Calculated properties

Q: What does TASK give for an O vacancy near the interface of amorphous ZrO2 on amorphous Al2O3 (4.1 Å into the amorphous ZrO2 from interface 2, at a site bonded to 3 Zr) (remark: one site in one model; a metastable level in HSE06; the glass itself may hold the carrier; not converged with the cell's size; the same calculation in HSE06 missed its lab check)?
A: The transition level above valence band of amorphous ZrO2 (+1/0) is 3.80 eV.

Q: What does HISS give for missing O atom near the interface of amorphous ZrO$_2$ with amorphous SiO$_2$ (site with 1 Si and 1 Zr neighbors in amorphous ZrO$_2$, 0.3 Å away from interface 1) (remark: one site in one model; a metastable level in HSE06; a lower structure may be missing; the same calculation in HSE06 missed its lab check)?
A: The transition level above valence band of amorphous ZrO2 (+2/+1) is 4.64 eV.